DFT results

r²SCAN+rVV10 run on tetragonal FInRa2Sb2 in P-4m2 finished: formation energy from the elements = -1.60 eV/atom
r²SCAN+D4 run on trigonal Ga2S2Si in P-3m1, (01-13)-oriented surface finished: surface formation energy = 0.97 J/m^2
r²SCAN+U run on monoclinic Cu2O11Ta4 in C2/c finished: density ρ = 8.17 g/cm3, energy above the convex hull of competing phases = 22 meV atom⁻¹
r²SCAN+U, scaled to measurement run on Ag2CdSiS4 in Pmn21 finished: E_em(Mn²⁺) from r²SCAN+U = 2.28 eV
r²SCAN run on orthorhombic AgFO2Ti in Ima2 finished: r2SCAN electronic dielectric constant = 5.55
r²SCAN run on tetragonal Ba3O5Ti in P4/ncc finished: shear modulus of elasticity = 36 GPa, Young's modulus (Y) = 89 GPa
r²SCAN run on Cd3(BO3)2 in Pnnm finished: magnetic moment per atom = 0.00 μ_B/atom
HSE run on orthorhombic AlBeF5 in Pnma finished: theoretical electronic band gap = 10.65 eV
r²SCAN run on orthorhombic GaOs4Sc5 in Cmmm, (010)-oriented surface finished: surface formation energy = 1.70 J/m^2
r²SCAN+rVV10 run on NaAlSiTeSe3 in P1 finished: density ρ = 3.76 g/cm3, energy above the convex hull of competing phases = 16 meV atom⁻¹, cohesive energy of the solid = 3.71 eV/atom
r²SCAN run on tetragonal Li2O4W in I-42d finished: self-trapping energy E_ST for electrons = 1.17 eV, electron polaron level depth (E_CBM − ε_pol) = 2.60 eV, E_CBM − E_level for an electron self-trapped on tungsten = 2.60 eV
an optimally tuned hybrid (PBE-based) run on monoclinic ordered Mg0.75Zn0.25O in C2/m finished: optimally tuned α_SR = 32.5 %, Wannier function spread (tuning orbital) = 0.88 Å²
r²SCANh run on triclinic Li5Mo5Se8Ta in P1, neutral Se vacancy (V_Se) finished: ΔM_tot per vacancy = 0.00 Bohr magnetons
r²SCAN run on trigonal Au2CsLuSb2 in P-3m1, (0001)-oriented surface finished: vacuum work function = 0.86 eV
G0W0 with spin-orbit coupling run on rhombohedral ordered In0.25Ga0.75BO3 in R-3 finished: theoretical electronic band gap = 6.82 eV
r²SCAN run on La2TiRuO6 in P21/c finished: shear modulus of elasticity = 63 GPa, Young's modulus (Y) = 171 GPa
r²SCAN run on trigonal Mg2O9Ta2Zn2 in P-3c1 finished: r2SCAN electronic dielectric constant = 4.09
r²SCAN run on hexagonal B3O6Ti in P6_3cm finished: shear modulus of elasticity = 26 GPa, Young's modulus (Y) = 64 GPa
r²SCAN run on rhombohedral As4PdTe8Ti8 in R3m finished: magnetic moment per atom = 0.00 μ_B/atom
the study of a defect (r²SCAN, against HSE06's band edges) run on orthorhombic BCu2KS3 in Pnma, P-on-S substitution (P_S) finished: defect formation energy E_f (E_F at midgap, most favorable chemical potentials) = 1.17 eV
r²SCAN run on orthorhombic CoNi2 in Cmcm finished: largest atomic magnetic moment = 2.03 Bohr magnetons, saturation magnetization = 1.21 T, magnitude of the spin polarization at the Fermi level = 68 %, energy advantage of parallel spin alignment over the best alternative arrangement = 38 meV per magnetic atom
r²SCAN+rVV10 run on monoclinic NiTe3 in P2/m finished: bulk modulus K = 50 GPa
GGA-PBEsol run on hexagonal AlLa3Mg3Ni2 in P-62m, (11-21)-oriented surface, spin polarization neglected finished: surface formation energy = 0.97 J/m^2
r²SCAN run on Ag2TiNb2O6F4 in Pc finished: formation energy from the elements = -2.53 eV/atom